Calculated properties

AlB₂Fe₅Mo₂ (P4/mbm); r²SCAN; zz component of the Mo electric-field-gradient tensor in its principal axis system 6.45 ×10²¹ V/m²; asymmetry parameter of the electric field gradient at Mo 0.74; abs(CQ) for Mo 3.43 MHz; highest-frequency Mo NQR line 0.947 MHz; zz component of the Al electric-field-gradient tensor in its principal axis system 0.10 ×10²¹ V/m²; asymmetry parameter of the electric field gradient at Al 0.00
Eu2HoTaO6 (P21/c); r²SCAN; Pugh's ductility index (B/G) 2.02; compressional wave velocity 5.38 km/s; speed of sound (transverse waves) 2.94 km/s; mean sound velocity vm 3.28 km/s; Debye characteristic temperature 407 K; theoretical minimum κL 1.1 W m⁻¹ K⁻¹
La8RhIr3Au4 (R-3m); r²SCAN; calculated bandgap energy 0.0 eV
CoSnY (Pnma); r²SCAN; maximum spin moment within an atomic sphere 1.64 Bohr magnetons; mean spin splitting ⟨ΔEs⟩ of the filled bands (topmost 1 eV) 0.048 eV; mean spin-splitting energy over the first 1 eV of the unoccupied bands 0.063 eV; highest degree of spin polarisation of an electric current 8 %; min E(other magnetic orders) − min E(altermagnetic orders) 12 meV per magnetic atom
Sr2Rh4ZnSn3 (P-4m2); r²SCAN (remark: metallic, and in good metals electrons carry most of the heat); Pugh's ductility index (B/G) 3.30; compressional wave velocity 4.24 km/s; speed of sound (transverse waves) 1.97 km/s; mean sound velocity vm 2.22 km/s; Debye characteristic temperature 238 K; theoretical minimum κL 0.59 W m⁻¹ K⁻¹
CaCuGe₂SiSr (Fmmm); r²SCAN; L* value 72; redness (a*) -2; CIE b* -3; chroma (C*ab) 3
C₂Hf₃Sn₂Ti (P3m1); r²SCAN; spectral reflectance R(λ) at 450 nm 50 %; spectral reflectance R(λ) at 550 nm 47 %; spectral reflectance R(λ) at 633 nm 47 %; spectral reflectance R(λ) at 650 nm 47 %
Nb₂O₁₂SSi₂ (Cc); r²SCAN; electron effective mass me* at 19° from c 5.1 m0; CB effective mass me* at 19° from the a* direction 6.5 m0; conduction-band effective mass along b 8.2 m0
Mg2ZrGa (P4/mmm); r²SCAN; (ρλ)_max (worst transport axis) 20.4 ×10⁻¹⁶ Ω m²
NbSbF10 (P-1); r2SCAN+rVV10; splitting of the top two valence bands 0.00 eV
Ge₄Ru₂Y₃ (C2/m); r²SCAN; unscreened free-carrier plasma energy ħω_p 2.86 eV; minimum Drude plasma frequency over polarization directions 2.01 eV; lowest bulk plasmon energy 16.49 eV; solar absorptance of an opaque sample 48 %; visible light transmittance of a 10 nm film 29 %; width of the hyperbolic region 0.00 eV
Ca5AuPb4 (P4/mmm); r²SCAN; reflectance dip wavelength 450 nm; minimum reflectance of the dip 36 %